First-principles data

At the r2SCAN+SOC level, a neutral Cu vacancy in La2Cu3Si [P63/mmc] (36-atom cell) shows a mean density of states in a window of roughly ±0.4 eV centred on EF of 0.418 states/eV per atom.